Computed values

4H-SiC, N dopant on a C site adjacent to interstitial H, 4H polytype, charge 0, Cs symmetry, local vibrational mode: the 2nd highest of 4 / r2SCAN / fraction of the mode's kinetic energy localized on the defect's H atom 0.95 / fraction of the mode's kinetic energy localized on the defect's N atom 0.03 / polar angle θ of the displacement relative to c (defect H) 63 degrees
beta-Si3N4 (No. 176), C dopant on a Si site adjacent to a Ge dopant on a Si site, charge 0, Cs symmetry, local vibrational mode: the 4th highest of 4, in a phonon gap / r2SCAN (remark: may lie within the host's longitudinal optical band) / fraction of the mode's kinetic energy localized on the defect's C atom 0.24 / squared amplitude of the normalised mass-weighted eigenvector on one N atom at a distance of 1.50 Å from the defect C 0.13 / squared amplitude of the normalised mass-weighted eigenvector on one N atom at a distance of 1.56 Å from the defect C 0.12 / mode kinetic energy fraction on N at 1.54 Å from the defect C atom (higher value of 2 such neighbors) 0.10 / fractional contribution to the mode kinetic energy from a Si atom in the neighbourhood of the defect 0.09 / fraction of the mode's kinetic energy on an N atom 1.54 Å from the defect's C (smaller fraction of 2 such atoms) 0.07
Si, substitutional Au adjacent to interstitial O, charge -1, Cs symmetry, local vibrational mode: the highest of 2, an asymmetric Si-O-Si stretch / r2SCAN / fraction of the mode's kinetic energy localized on the defect's O atom 0.80 / kinetic energy fraction of the mode localized on the larger contributor of the 2 Si neighbors at 1.62 Å from the defect O 0.10 / squared amplitude of the normalised mass-weighted eigenvector on a Si atom 1.62 Å from the defect O, smaller of 2 such values 0.10 / displacement angle θ relative to ⟨111⟩ (defect O) 1 degrees
BN (No. 216), N self-interstitial, charge -1, D2d symmetry, local vibrational mode: the highest of 2, mainly a stretch of N-N / r2SCAN / fraction of the mode's kinetic energy localized on the defect's N atom 0.48 / modal KE fraction (N neighbor, 1.31 Å from defect N) 0.48 / displacement angle θ relative to ⟨100⟩ (defect N) 4 degrees
alpha-quartz SiO2 (No. 154), C dopant on an O site adjacent to a C dopant on a Si site, charge +1, C1 symmetry, local vibrational mode: the 2nd highest of 3, shared by the defect's C and C / r2SCAN / modal KE fraction on the defect C with the smaller d_min(C–O) 0.50 / proportion of the vibrational mode's kinetic energy carried by the defect C with the larger separation from its closest O 0.17 / mode kinetic energy fraction on O at 1.28 Å from the defect C atom (higher value of 2 such neighbors) 0.14 / fraction of the mode's kinetic energy on an O atom 1.28 Å from the defect's C (smaller fraction of 2 such atoms) 0.10 / squared amplitude of the normalised mass-weighted eigenvector on one O atom at a distance of 1.35 Å from the defect C 0.07 / angle of the mode eigenvector to the c axis at the defect carbon atom lying closer to its nearest oxygen neighbour 13 degrees
InGaZnO4 (P2/m), Al on Ga's site next to Si on Ga's site, Ga and Zn ordered in rows, charge +1, C1 but nearly Cs symmetry, local vibrational mode: the 2nd highest of 6 / r2SCAN / fraction of the mode's kinetic energy localized on the defect's Si atom 0.44 / mode kinetic energy fraction on O at 1.66 Å from the defect Si atom (higher value of 2 such neighbors) 0.26 / fraction of the mode's kinetic energy on an O atom 1.66 Å from the defect's Si (smaller fraction of 2 such atoms) 0.25
cuprite (Cu2O), N dopant on an O site adjacent to a N dopant on an O site, charge -1, D2d symmetry, local vibrational mode: the 3rd highest of 3, shared by the defect's N and N, 2-fold degenerate / r2SCAN / fraction of the mode's kinetic energy on one of the two N atoms of the defect 0.39 / mode kinetic energy fraction on the second of the defect's two N atoms 0.36 / largest single-atom fractional contribution to the mode kinetic energy among the 4 Cu neighbors 1.80 Å away from the N of the defect 0.07 / kinetic energy fraction of the mode localized on the 2nd largest contributor of the 4 Cu neighbors at 1.80 Å from the defect N 0.03 / fraction of the mode's kinetic energy on a Cu atom 1.80 Å from the defect's N atom (3rd largest fraction among 4 such atoms) 0.03 / 4th largest fractional contribution to the mode kinetic energy among the 4 Cu neighbours 1.80 Å away from the N of the defect 0.02
m-HfO2, Ba dopant on a Hf site adjacent to a Si dopant on a Hf site, charge -2, C1 symmetry, local vibrational mode: the 2nd highest of 2, mainly a stretch of O-Si / r2SCAN / squared amplitude of the normalised mass-weighted eigenvector on one O atom at a distance of 1.64 Å from the defect Si 0.54 / fraction of the mode's kinetic energy localized on the defect's Si atom 0.31